{"compound": "silver zinc tin sulfide", "space_group": "I4̄2m, No. 121", "system": "zinc antisite on the silver site", "method": "HSE06", "remark": "further charges may be stable", "ε(+1/0) − Ev [eV]": 1.32, "Ec − ε(+1/0) [eV]": 0.02}
{"compound": "Al₃O₃N", "space_group": "R3̄m, No. 166", "system": "nitrogen vacancy", "method": "HSE06", "remark": "further charges may be stable", "ε(+3/+2) − Ev [eV]": 1.13, "Ec − ε(+3/+2) [eV]": 4.72, "ε(+2/+1) − Ev [eV]": 1.56, "Ec − ε(+2/+1) [eV]": 4.29, "ε(+1/0) − Ev [eV]": 5.15, "Ec − ε(+1/0) [eV]": 0.71}
{"compound": "In₂AuAgO₄", "space_group": "P6̄m2, No. 187", "system": "gold vacancy", "method": "r2SCAN with HSE06 band edges", "ε(0/-1) − Ev [eV]": 0.42, "Ec − ε(0/-1) [eV]": 0.31}
{"compound": "BeHgS₂", "space_group": "Pna2₁, No. 33", "system": "lithium substitutional on beryllium", "method": "HSE06", "ε(+1/-1) − Ev [eV]": 0.51, "Ec − ε(+1/-1) [eV]": 2.07}
{"compound": "RhAs2", "space_group": "P21/c", "system": "Ge on As's site, site 4e at 0.16 0.13 0.82", "method": "DD-RSH-CAM", "ε(0/-1) − Ev [eV]": 0.00, "Ec − ε(0/-1) [eV]": 0.50}
{"compound": "Y₂CaO₄", "space_group": "Cmcm, No. 63", "system": "yttrium antisite on the calcium site", "method": "DD-RSH-CAM", "remark": "further charges may be stable", "ε(+1/0) − Ev [eV]": 6.16, "Ec − ε(+1/0) [eV]": 0.02}
{"compound": "In₂GeS₄", "space_group": "Pnma, No. 62", "system": "indium antisite on the germanium site", "method": "r2SCAN with HSE06 band edges", "ε(+1/0) − Ev [eV]": 0.61, "Ec − ε(+1/0) [eV]": 0.68, "ε(0/-1) − Ev [eV]": 0.97, "Ec − ε(0/-1) [eV]": 0.33}
{"compound": "Al₂InSb₃", "space_group": "Cc, No. 9", "system": "silicon substitutional on aluminum, site 4a: 0.0 0.42 1.0", "method": "r2SCAN+rVV10 with HSE06 band edges", "ε(+1/-1) − Ev [eV]": 1.35, "Ec − ε(+1/-1) [eV]": 0.27}
{"compound": "Bi2MgO6", "space_group": "P42/mnm", "system": "Sn on Bi's site", "method": "r2SCAN with HSE06 band edges", "remark": "further charges may be stable", "ε(0/-1) − Ev [eV]": 0.51, "Ec − ε(0/-1) [eV]": 0.52}
{"compound": "InAlP2", "space_group": "P-4m2", "system": "Cr on In's site", "method": "HSE06", "ε(+1/0) − Ev [eV]": 0.20, "Ec − ε(+1/0) [eV]": 2.07, "ε(0/-1) − Ev [eV]": 1.04, "Ec − ε(0/-1) [eV]": 1.23, "ε(-1/-2) − Ev [eV]": 2.16, "Ec − ε(-1/-2) [eV]": 0.11}
{"compound": "Hf₃Ba₂O₈", "space_group": "C2/m, No. 12", "system": "chlorine substitutional on oxygen, Wyckoff site 4i, x = 0.4, y = 0, z = 0.53", "method": "r2SCAN with HSE06 band edges", "remark": "further charges may be stable", "ε(+1/0) − Ev [eV]": 4.90, "Ec − ε(+1/0) [eV]": 0.80}
{"compound": "T2-MgAl2C2", "space_group": "P-3m1", "system": "Si on Al's site", "method": "HSE06", "ε(+1/0) − Ev [eV]": 2.48, "Ec − ε(+1/0) [eV]": 0.01}
{"compound": "inverse spinel Mg2SnO4", "space_group": "Imma", "system": "N on O's site, site 8i at 0.23 0.25 0.0", "method": "HSE06", "ε(+1/0) − Ev [eV]": 0.79, "Ec − ε(+1/0) [eV]": 3.69, "ε(0/-1) − Ev [eV]": 2.42, "Ec − ε(0/-1) [eV]": 2.06}
{"compound": "BiCa₂SrN", "space_group": "P4/mmm, No. 123", "system": "lanthanum substitutional on calcium", "method": "DD-RSH-CAM", "ε(+1/0) − Ev [eV]": 0.83, "Ec − ε(+1/0) [eV]": 0.00}
{"compound": "ordered ZnSn₀.₅Si₀.₅P₂", "space_group": "I4̄, No. 82", "system": "oxygen substitutional on phosphorus", "method": "HSE06", "remark": "further charges may be stable", "ε(+1/-1) − Ev [eV]": 1.13, "Ec − ε(+1/-1) [eV]": 0.82}
{"compound": "SnGeS₃", "space_group": "P2₁/c, No. 14", "system": "germanium vacancy", "method": "HSE06", "ε(0/-2) − Ev [eV]": 0.80, "Ec − ε(0/-2) [eV]": 1.37, "ε(-2/-4) − Ev [eV]": 0.97, "Ec − ε(-2/-4) [eV]": 1.19}